DFT results

compound	space group	system	method	remark	result
sulvanite-type Cu3VTe4	P-43m	Mo on V's site	r2SCAN+rVV10 with HSE06 band edges	further charges may be stable	unpaired electron count at charge +1 0.00; unpaired electron count at charge 0 1; unpaired electron count at charge -1 2
orthorhombic MgBeO2 (magnesium beryllium oxide)	Pna2_1, No. 33	nitrogen atom occupying an oxygen lattice site (N_O), site 4a at 0.11 0.15 0.43	r2SCAN with HSE06 band edges	-	unpaired electron count at charge +3 0.00; unpaired electron count at charge +2 1; unpaired electron count at charge +1 2; unpaired electron count at charge 0 1; unpaired electron count at charge -1 0.00
cubic SrY2O4 (strontium yttrium oxide)	Fd-3m, No. 227	yttrium self-interstitial (Y_i)	r2SCAN with HSE06 band edges	further charges may be stable	unpaired electron count at charge +3 0.00; unpaired electron count at charge +2 1; unpaired electron count at charge +1 0.00
orthorhombic Ca2MgAs2 (calcium magnesium arsenide)	Cmc2_1, No. 36	oxygen atom occupying an arsenic lattice site (O_As), site 4a at 0 0.18 0.75	r2SCAN+rVV10 with HSE06 band edges	-	unpaired electron count at charge +1 0.00; unpaired electron count at charge 0 1; unpaired electron count at charge -1 0.00
Ba2LaSbO6	R-3	Ba on La's site	r2SCAN with HSE06 band edges	-	unpaired electron count at charge +1 0.00; unpaired electron count at charge 0 1; unpaired electron count at charge -1 0.00
PdSeO3	C2/m	interstitial Li	r2SCAN+rVV10 with HSE06 band edges	further charges may be stable	unpaired electron count at charge +1 0.00; unpaired electron count at charge 0 1
Ba3Al4O9	P-1	Al vacancy, site 2i at 0.41 0.18 0.81	r2SCAN with HSE06 band edges	further charges may be stable	unpaired electron count at charge +2 1; unpaired electron count at charge +1 2; unpaired electron count at charge 0 1; unpaired electron count at charge -1 0.00; unpaired electron count at charge -2 1; unpaired electron count at charge -3 0.00
monoclinic Mg4SnSe6 (magnesium tin selenide)	Cc, No. 9	aluminum atom occupying a tin lattice site (Al_Sn)	r2SCAN+rVV10 with HSE06 band edges	-	unpaired electron count at charge +1 0.00; unpaired electron count at charge 0 1; unpaired electron count at charge -1 0.00
rhombohedral Ba2NdSbO6	R-3, No. 148	potassium atom occupying a barium lattice site (K_Ba)	r2SCAN with HSE06 band edges	-	unpaired electron count at charge +1 0.00; unpaired electron count at charge 0 1; unpaired electron count at charge -1 0.00
Bi6MgO8(SO4)2	C2	Fe on Mg's site	r2SCAN with HSE06 band edges	-	unpaired electron count at charge +2 4; unpaired electron count at charge +1 5; unpaired electron count at charge 0 4
B-Ta2O5	C2/c	Na on Ta's site	r2SCAN with HSE06 band edges	-	unpaired electron count at charge 0 0.00; unpaired electron count at charge -1 1; unpaired electron count at charge -2 0.00; unpaired electron count at charge -4 0.00
brannerite-type ZnV2O6	C2/m	Cl on O's site, site 4i at 0.35 0 0.89	r2SCAN with HSE06 band edges	-	unpaired electron count at charge +1 0.00; unpaired electron count at charge 0 1